formula & symmetry & functional & remark & result \\
\hline
neodymium tantalate & C2/c, no. 15 & HSE06 & 4f levels left out & calculated E$_{g}$^dir 5.87 eV; calculated E$_{g}$^SOC 5.66 eV; calculated direct band gap with SOC 5.84 eV \\
SrBi$_{2}$O$_{4}$ & C2/m, no. 12 & GW (G₀W₀@r2SCAN) & - & calculated E$_{g}$^dir 4.32 eV; spectral weight of the quasiparticle peak at the VBM 0.75; quasiparticle residue at the bottom of the conduction band 0.82; calculated E$_{g}$^SOC 4.04 eV; calculated direct band gap with SOC 4.14 eV \\
Gd$_{3}$NbO$_{7}$ & Cmcm, no. 63 & HSE06 & - & calculated E$_{g}$^dir 4.55 eV \\
BiNiO$_{4}$ & I4$_{1}$md, no. 109 & r2SCAN+U & - & calculated E$_{g}$^dir 0.30 eV; calculated E$_{g}$^SOC 0.33 eV \\
Rb$_{2}$HgZnF$_{6}$ & Fm-3m, no. 225 & HSE06 & - & calculated E$_{g}$^dir 3.75 eV; calculated E$_{g}$^SOC 3.69 eV; calculated direct band gap with SOC 3.69 eV \\
Sr$_{2}$PdUO$_{6}$ & C2/m, no. 12 & HSE06 & - & calculated E$_{g}$^dir 2.82 eV; calculated E$_{g}$^SOC 2.77 eV; calculated direct band gap with SOC 2.77 eV \\
K$_{2}$YPuTe$_{4}$ & P2/m, no. 10 & HSE06 & - & calculated E$_{g}$^dir 1.94 eV \\
GdTmCl6 & C2 & HSE06 & 4f levels left out & calculated E$_{g}$^dir 5.94 eV \\
B6O & Cmcm & HSE06 & - & calculated E$_{g}$^dir 2.97 eV; calculated E$_{g}$^SOC 2.77 eV \\
alpha-cadmium metaphosphate & - & HSE06 & - & calculated E$_{g}$^dir 6.06 eV; calculated E$_{g}$^SOC 6.06 eV \\
KNaBe$_{2}$F$_{6}$ & C2/c, no. 15 & HSE06 & - & calculated E$_{g}$^dir 9.67 eV; calculated E$_{g}$^SOC 9.67 eV \\
C12H32Se2Si4 & P-1 & HSE06 & - & calculated E$_{g}$^dir 4.73 eV; calculated E$_{g}$^SOC 4.52 eV \\